Simulation summary

With rev-vdW-DF2, we obtain for a single Pt adatom on monolayer MoTe2 (remark: the same calculation in r2SCAN+rVV10 missed its lab check on barriers) a lowest hopping diffusion barrier of 0.600 eV. Calculations on a zinc adatom on aluminum (110) with RPBE (remark: the same calculation in r2SCAN+rVV10 missed its lab check on barriers) yield a lowest hopping diffusion barrier of 0.279 eV, a second-lowest directional hopping barrier for surface diffusion of 0.474 eV and an adatom–surface atom exchange barrier, E_ex of 0.373 eV. Calculations on a silicon adatom on zinc (0001) with r2SCAN+rVV10 (remark: this method missed its lab check on barriers) yield a lowest hopping diffusion barrier of 0.151 eV. With RPBE, we obtain for a carbon adatom on tungsten (211) (remark: the same calculation in r2SCAN+rVV10 missed its lab check on barriers) a lowest hopping diffusion barrier of 0.670 eV and a second-lowest directional hopping barrier for surface diffusion of 0.930 eV. With GGA-PBEsol, we obtain for a single adsorbed silver atom on (111)-oriented copper strained 3% in biaxial tension (remark: not checked against measurements) a lowest hopping diffusion barrier of 0.053 eV. Calculations on a tantalum adatom on iridium (100) with r2SCAN+rVV10 (remark: this method missed its lab check on barriers) yield a lowest hopping diffusion barrier of 1.592 eV and an adatom–surface atom exchange barrier, E_ex of 1.286 eV. With r2SCAN+rVV10, we obtain for a tin adatom on palladium (111) (remark: this method missed its lab check on barriers; the slab's magnetism may be an artefact) a lowest hopping diffusion barrier of 0.140 eV. Calculations on a single adsorbed ruthenium atom on (111)-oriented platinum strained 1.5% in biaxial tension with r2SCAN+rVV10 (remark: not checked against measurements; the slab's magnetism may be an artefact) yield a lowest hopping diffusion barrier of 0.335 eV. Calculations on an isolated lead adatom on TiN(111) with NH groups filling all nitrogen sites of the next growth layer with RPBE (remark: the same calculation in r2SCAN+rVV10 missed its lab check on barriers; an idealized termination) yield a lowest hopping diffusion barrier of 0.325 eV. Calculations on a single Co adatom on Zn-substituted Mo(110) (Zn in 1/4 of the top layer) with r2SCAN+rVV10 (remark: not checked against measurements; the added element's arrangement is assumed) yield a lowest hopping diffusion barrier of 0.638 eV and an adatom–surface atom exchange barrier, E_ex of 0.788 eV. Calculations on Ni_1 on clean TiC(100) with RPBE (remark: the same calculation in r2SCAN+rVV10 missed its lab check on barriers) yield a lowest hopping diffusion barrier of 0.107 eV. Calculations on a single N adatom on monolayer 1T-SnS2 with rev-vdW-DF2 (remark: the same calculation in r2SCAN+rVV10 missed its lab check on barriers; the adatom is metastable, as it's lower once it enters or rearranges the surface; it may sink or react before it hops) yield a lowest hopping diffusion barrier of 0.987 eV. With RPBE, we obtain for a single Rh adatom on Rh(111) with a quarter monolayer of N (remark: not checked against measurements; the added element's arrangement is assumed) a lowest hopping diffusion barrier of 0.727 eV. Calculations on Cr_1 on clean TaC(100) with r2SCAN+rVV10 (remark: this method missed its lab check on barriers) yield a lowest hopping diffusion barrier of 0.299 eV. With GGA-PBEsol, we obtain for a single adsorbed manganese atom on (111)-oriented gold strained 3% in biaxial tension (remark: not checked against measurements) a lowest hopping diffusion barrier of 0.080 eV and an adatom–surface atom exchange barrier, E_ex of 0.394 eV. Calculations on a single Hf atom adsorbed on the pristine β-Mo2N(001) surface with r2SCAN+rVV10 (remark: this method missed its lab check on barriers; the slab's magnetism may be an artefact) yield a lowest hopping diffusion barrier of 0.899 eV. Calculations on W_1 on clean NiAl(110) with rev-vdW-DF2 (remark: the same calculation in r2SCAN+rVV10 missed its lab check on barriers) yield a lowest hopping diffusion barrier of 1.006 eV. With HSE06//r2SCAN+rVV10, we obtain for a single Ti adatom on monolayer WSe2 under 3% of biaxial tension (remark: the same calculation in r2SCAN+rVV10 missed its lab check on barriers) a lowest hopping diffusion barrier of 0.419 eV. With r2SCAN+rVV10, we obtain for a single Zn adatom on monolayer WS2 (remark: this method missed its lab check on barriers) a lowest hopping diffusion barrier of 0.015 eV. Calculations on a single W adatom on Ag-substituted Ta(110) (Ag in 1/4 of the top layer) with r2SCAN+rVV10 (remark: not checked against measurements; the added element's arrangement is assumed) yield a lowest hopping diffusion barrier of 1.364 eV and an adatom–surface atom exchange barrier, E_ex of 0.705 eV. Calculations on a single Bi_ad on clean NiSi(010) (standard Pnma setting, b shorter than a and c) with rev-vdW-DF2 (remark: the same calculation in r2SCAN+rVV10 missed its lab check on barriers; probably depends on the cell's size; the thin slab distorts; the surface is metastable, as it has a lower form) yield a lowest hopping diffusion barrier of 0.444 eV. With rev-vdW-DF2, we obtain for Sn_1 on clean InAs(110) (remark: the same calculation in r2SCAN+rVV10 missed its lab check on barriers; the adatom is metastable, as it's lower once it enters or rearranges the surface) a lowest hopping diffusion barrier of 0.392 eV and a second-lowest directional hopping barrier for surface diffusion of 0.876 eV. Calculations on In_1 on bare monoclinic ZrO2(-111) with HSE06//r2SCAN+rVV10 (remark: the same calculation in r2SCAN+rVV10 missed its lab check on barriers) yield a lowest hopping diffusion barrier of 0.282 eV and a second-lowest directional hopping barrier for surface diffusion of 0.315 eV. With HSE06//r2SCAN+rVV10, we obtain for an isolated Au atom adsorbed on α-Al2O3(0001) bearing 15.3 μ-OH groups per nm² (remark: the same calculation in r2SCAN+rVV10 missed its lab check on barriers) a lowest hopping diffusion barrier of 0.330 eV and a second-lowest directional hopping barrier for surface diffusion of 0.394 eV. With GGA-PBEsol, we obtain for a cobalt adatom on magnesium (0001) (remark: the same calculation in r2SCAN+rVV10 missed its lab check on barriers) a lowest hopping diffusion barrier of 0.022 eV and an adatom–surface atom exchange barrier, E_ex of 0.123 eV. With r2SCAN+rVV10, we obtain for an isolated In adatom on H-terminated Ge(100)-(2×1) (one H per dimer atom) (remark: this method missed its lab check on barriers; may depend on the cell and k-mesh) a lowest hopping diffusion barrier of 0.194 eV and a second-lowest directional hopping barrier for surface diffusion of 0.333 eV. Calculations on an antimony adatom on zirconium (0001) with RPBE (remark: the same calculation in r2SCAN+rVV10 missed its lab check on barriers; the program warned about an electronic state; the slab's magnetism may be an artefact) yield a lowest hopping diffusion barrier of 0.074 eV. Calculations on a single adsorbed nickel atom on (111)-oriented silver strained 1.5% in biaxial tension with RPBE (remark: not checked against measurements) yield a lowest hopping diffusion barrier of 0.049 eV. With GGA-PBEsol, we obtain for a single Sn adatom on Os(0001) (remark: the same calculation in r2SCAN+rVV10 missed its lab check on barriers) a lowest hopping diffusion barrier of 0.119 eV. Calculations on Cl_1 on clean ZrN(100) with r2SCAN+rVV10 (remark: this method missed its lab check on barriers; the program warned about an electronic state) yield a lowest hopping diffusion barrier of 0.189 eV. Calculations on a single Si atom adsorbed on monolayer 1T-HfSe2 with r2SCAN+rVV10 (remark: this method missed its lab check on barriers; may depend on the cell and k-mesh) yield a lowest hopping diffusion barrier of 0.573 eV. Calculations on Hf_1 on clean MgO(100) with GGA-PBEsol (remark: the same calculation in r2SCAN+rVV10 missed its lab check on barriers; the program warned about an electronic state; assumes that the spin changes freely along the path) yield a lowest hopping diffusion barrier of 0.785 eV.